Calculated properties

monoclinic Hg<sub>2</sub>Br (C2/m, monoclinic) | r²SCAN+rVV10 | density ρ 8.46 g/cm^3 | energy above the convex hull of competing phases 61 meV per atom | cohesive energy 1.26 eV/atom
hexagonal Zr<sub>4</sub>Al<sub>3</sub> (P6/mmm, hexagonal) | DFT (r2SCAN) | E<sub>form</sub> -0.51 eV/atom
cubic TmMgZn<sub>2</sub> (Fm-3m, cubic) | DFT (PBEsol) | direction-averaged CLTE (PBEsol, full QHA, T = 300 K) 16.9 ppm/°C | PBEsol thermal expansion mode cancellation ratio −α<sub>neg</sub>/α<sub>pos</sub> at room temperature 0.0 % | adiabatic temperature rise per unit pressure at room temperature (PBEsol) 6.5 K/GPa
monoclinic Y<sub>2</sub>WO<sub>6</sub> (yttrium oxytungstate) (P2/c, monoclinic) | a calculation of effective masses (r²SCAN on HSE06's structure, without spin-orbit coupling) | lowest hole effective mass in any crystal direction 4.51 m₀ | hole effective mass in the heaviest direction 7.26 m₀ | VB1–VB2 splitting at the VBM 0.12 eV | minimum CB to CB+1 separation ΔE<sub>min</sub> around the CBM 0.00 eV | smallest energy separation to the next band among states near the valence band maximum 0.00 eV | magnitude of the exchange splitting of the conduction band edge 0.00 eV